First-principles data

* 2H-AlN, carbon substituting for nitrogen paired with germanium substituting for aluminum, charge +1, spin 1/2, about Cs symmetry, nucleus: Al with 4 N at 1.88 to 1.93 Å, 4.81 Å from the atom with the most spin: DD-PBE0 on HSE06 geometries (remark: the isotropic part lacks core polarization) isotropic component of the aluminum-27 hyperfine interaction 3.27 MHz, ²⁷Al anisotropic hyperfine constant b (A∥ = a + 2b) 1.38 MHz
* alpha-Al$_2$O$_3$ (#167), tantalum at an interstitial site, charge +1, spin 1, about S6 symmetry, nucleus: Al with 6 O at 1.85 to 1.98 Å, 5.15 Å from the atom with the most spin, mean of 6 alike: PBEsol on HSE06 geometries (remark: the isotropic part lacks core polarization) isotropic component of the aluminum-27 hyperfine interaction 0.99 MHz, ²⁷Al anisotropic hyperfine constant b (A∥ = a + 2b) 0.19 MHz